Simulation summary

We ran vdW-DF2 on SiH2(NMe2)2 adsorbed on bare TiN(100) (adsorbed without dissociation, 0.86/nm²) and found that its minimum Si-N distance between adsorbate Si and surface N is 1.77 angstrom.